Calculated properties

Ga₂AlB₂As₅ in R3m was studied in r2SCAN meta-GGA, where its unit-cell parameter a equals 3.764 angstrom and its length of lattice vector c equals 46.65 angstrom.

A vanadium-for-Ti substitution in Heusler TiCu₂Al (1-in-8 replacement) was studied in r2SCAN meta-GGA, where its unit-cell parameter a equals 5.975 angstrom, its average distance from the impurity site to the 8 nearest atoms equals 2.603 angstrom and its ΔV/V (per-atom volumes) equals -0.253 %.

Within rVV10, TiMn₂S₆ in P3̄m1 is found to have a unit-cell parameter a of 3.406 angstrom and a length of lattice vector c of 16.63 angstrom.

A Na-for-Ba substitution in BaP₁₀ in Cmc2₁ (1-in-6 replacement) was studied in r2SCAN meta-GGA, where its unit-cell parameter a equals 6.491 angstrom, its lattice constant b equals 12.83 angstrom, its length of lattice vector c equals 12.12 angstrom, its average distance from the impurity site to the 12 nearest atoms equals 3.572 angstrom and its ΔV/V (per-atom volumes) equals -0.210 %.

BaCaAu2In2 in C2/m was studied in r2SCAN meta-GGA, where its unit-cell parameter a equals 8.457 angstrom, its lattice constant b equals 4.853 angstrom, its length of lattice vector c equals 8.062 angstrom, its crystal density equals 8.040 g/cm3, its ⟨dNN⟩ equals 3.027 angstrom and its mean Ba–neighbor distance (14 nearest neighbors) equals 3.773 angstrom.

When DyAu2In (Fm-3m) is measured, a = 6.885 Å (Heusler type, 298 K, cubic cell doubled relative to CsCl cell). Heusler DyAu₂In was studied in DFT (PBEsol), where its unit-cell parameter a equals 6.897 angstrom.

Within r2SCAN meta-GGA, a K-for-Ba substitution (site 1 of 2) in Ba₃LaTe₄ in Cmmm (1-in-12 replacement) is found to have a unit-cell parameter a of 9.832 angstrom, a lattice constant b of 13.81 angstrom, a length of lattice vector c of 4.846 angstrom, an average distance from the impurity site to the 6 nearest atoms of 3.626 angstrom and a ΔV/V (per-atom volumes) of 0.514 %.

In substituting for Rh (site 1 of 2) in NbRh in Pmma (1 in 12) was studied in r2SCAN meta-GGA, where its unit-cell parameter a equals 13.76 angstrom, its lattice constant b equals 2.842 angstrom, its length of lattice vector c equals 4.872 angstrom, its average distance from the impurity site to the 12 nearest atoms equals 2.859 angstrom and its ΔV/V (per-atom volumes) equals 1.536 %.

A S-for-Te substitution (next to 1 Bi and 5 Sn) in Sn₄BiTe₅ in I4/m (1-in-15 replacement) was studied in r2SCAN meta-GGA, where its unit-cell parameter a equals 10.11 angstrom, its length of lattice vector c equals 6.362 angstrom, its average distance from the impurity site to the 6 nearest atoms equals 3.040 angstrom and its ΔV/V (per-atom volumes) equals -0.330 %.

Within r2SCAN meta-GGA, an Au-for-In substitution in yttrium indate in P6₃cm (1-in-6 replacement) is found to have a unit-cell parameter a of 6.318 angstrom, a length of lattice vector c of 12.17 angstrom, an average distance from the impurity site to the 5 nearest atoms of 2.136 angstrom and a ΔV/V (per-atom volumes) of -0.025 %.

HgZn₂S₃ in Fdd2 was studied in r2SCAN meta-GGA, where its unit-cell parameter a equals 7.882 angstrom, its lattice constant b equals 23.65 angstrom, its length of lattice vector c equals 11.06 angstrom, its crystal density equals 5.509 g/cm3, its ⟨dNN⟩ equals 2.368 angstrom and its minimum nearest-neighbour distance equals 2.319 angstrom.

La₂PdZn in P2₁/m was studied in r2SCAN meta-GGA, where its unit-cell parameter a equals 6.109 angstrom, its lattice constant b equals 4.715 angstrom, its length of lattice vector c equals 8.005 angstrom, its crystal density equals 7.001 g/cm3, its ⟨dNN⟩ equals 2.914 angstrom and its cell angle beta (conventional cell) equals 112.3 °.

A Mn-for-Cr substitution (site 2 of 2) in ordered CrW₀.₅Mo₀.₅C₂ in Pmm2 (1-in-8 replacement) was studied in r2SCAN meta-GGA, where its unit-cell parameter a equals 2.735 angstrom, its lattice constant b equals 2.815 angstrom, its length of lattice vector c equals 9.691 angstrom, its average distance from the impurity site to the 6 nearest atoms equals 2.082 angstrom and its ΔV/V (per-atom volumes) equals -0.274 %.

CaIr2Si in I41/amd was studied in r2SCAN meta-GGA, where its unit-cell parameter a equals 4.157 angstrom and its length of lattice vector c equals 33.40 angstrom.

Experimentally, Fe2Si (P-3m1) has a = 4.05, c = 5.09 Å (hexagonal). diiron silicide in P3̄m1 was studied in r2SCAN meta-GGA (remark: doubtful), where its unit-cell parameter a equals 3.904 angstrom and its length of lattice vector c equals 4.822 angstrom.

An In-for-Tl substitution in TlGaO₂ in Ima2 (1-in-8 replacement) was studied in r2SCAN meta-GGA, where its unit-cell parameter a equals 5.778 angstrom, its lattice constant b equals 8.070 angstrom, its length of lattice vector c equals 5.357 angstrom, its average distance from the impurity site to the 3 nearest atoms equals 2.391 angstrom and its ΔV/V (per-atom volumes) equals -0.552 %.

CoPd₃Ni₄ in Pm was studied in DFT (PBEsol), where its unit-cell parameter a equals 6.279 angstrom, its lattice constant b equals 2.614 angstrom and its length of lattice vector c equals 6.295 angstrom.

Within r2SCAN meta-GGA, a Pt-for-Rh substitution in Zr₄RhCu₃ in R3̄m (1-in-4 replacement) is found to have a unit-cell parameter a of 4.610 angstrom, a length of lattice vector c of 22.75 angstrom, an average distance from the impurity site to the 8 nearest atoms of 2.843 angstrom and a ΔV/V (per-atom volumes) of 0.415 %.

CaP₄ in P2₁/c was studied in HSE06 hybrid DFT, where its unit-cell parameter a equals 5.735 angstrom, its lattice constant b equals 5.232 angstrom and its length of lattice vector c equals 7.790 angstrom.

Experiment gives SmCu2Sn2 (P4/nmm) a = 4.401, c = 10.095 Å (CaBe2Ge2 type). SmCu₂Sn₂ in P4/nmm was studied in DFT (PBEsol), where its unit-cell parameter a equals 4.428 angstrom, its length of lattice vector c equals 10.49 angstrom, its crystal density equals 8.317 g/cm3, its ⟨dNN⟩ equals 2.713 angstrom and its minimum nearest-neighbour distance equals 2.503 angstrom.

A Ta-for-Zr substitution (next to 3 S and 3 Se) in a sheet of Zr₂TiS₃Se₃ (1-in-6 replacement) was studied in r2SCAN meta-GGA, where its unit-cell parameter a equals 3.645 angstrom, its lattice constant b equals 18.91 angstrom, its distance between the outermost atomic planes equals 3.254 angstrom, its average distance from the impurity site to the 6 nearest atoms equals 2.540 angstrom and its areal strain based on area per atom equals -1.638 %.

Within r2SCAN meta-GGA, a Sr-for-Ca substitution in CaYPd₆ in P4/mmm (1-in-4 replacement) is found to have a unit-cell parameter a of 4.111 angstrom, a length of lattice vector c of 8.214 angstrom, an average distance from the impurity site to the 12 nearest atoms of 2.963 angstrom and a ΔV/V (per-atom volumes) of 1.101 %.

Within r2SCAN meta-GGA, a Mg-for-Al substitution (next to 4 As) in Ga₅Al₂As₆Sb in R3m (1-in-6 replacement) is found to have a unit-cell parameter a of 4.064 angstrom, a length of lattice vector c of 69.99 angstrom, an average distance from the impurity site to the 4 nearest atoms of 2.566 angstrom and a ΔV/V (per-atom volumes) of 0.648 %.

Within r2SCAN meta-GGA, a W-for-vanadium substitution in vanadium(II) selenide in Cmcm (1-in-16 replacement) is found to have a unit-cell parameter a of 3.843 angstrom, a lattice constant b of 6.362 angstrom, a length of lattice vector c of 6.020 angstrom, an average distance from the impurity site to the 6 nearest atoms of 2.635 angstrom and a ΔV/V (per-atom volumes) of -0.410 %.

Within r2SCAN meta-GGA, Sr₂AuBiO₆ in C2/m is found to have a unit-cell parameter a of 11.36 angstrom, a lattice constant b of 5.587 angstrom and a length of lattice vector c of 5.154 angstrom.

Within r2SCAN meta-GGA, SrMg₂InGe in I4mm is found to have a unit-cell parameter a of 4.570 angstrom and a length of lattice vector c of 12.21 angstrom.

Within r2SCAN meta-GGA, Cd₅Hg₂Te₇ in Cm is found to have a unit-cell parameter a of 8.040 angstrom, a lattice constant b of 4.642 angstrom and a length of lattice vector c of 26.63 angstrom.

Within DFT (PBEsol), AuSn3 in C2 is found to have a unit-cell parameter a of 12.92 angstrom, a lattice constant b of 11.62 angstrom and a length of lattice vector c of 5.658 angstrom.

Sr₃Zn₂Sn₂ in Immm was studied in r2SCAN meta-GGA, where its unit-cell parameter a equals 4.601 angstrom, its lattice constant b equals 4.880 angstrom and its length of lattice vector c equals 19.32 angstrom.

Within r2SCAN meta-GGA, Ta₂W₂MoN₅ in P6̄m2 is found to have a unit-cell parameter a of 2.898 angstrom.

Ag₂In₅Sn in Cm was studied in DFT (PBEsol), where its unit-cell parameter a equals 21.35 angstrom, its lattice constant b equals 3.195 angstrom, its length of lattice vector c equals 5.568 angstrom, its crystal density equals 8.214 g/cm3, its ⟨dNN⟩ equals 2.929 angstrom and its cell angle beta (conventional cell) equals 104.7 °.

Hf substituting for Sc (next to 7 Cu, 6 Sc and 1 Zn) in Sc6Cu5Zn in Cmmm (1 in 18) was studied in r2SCAN meta-GGA, where its unit-cell parameter a equals 4.588 angstrom, its lattice constant b equals 13.78 angstrom, its length of lattice vector c equals 6.528 angstrom, its average distance from the impurity site to the 14 nearest atoms equals 2.976 angstrom and its ΔV/V (per-atom volumes) equals -0.038 %.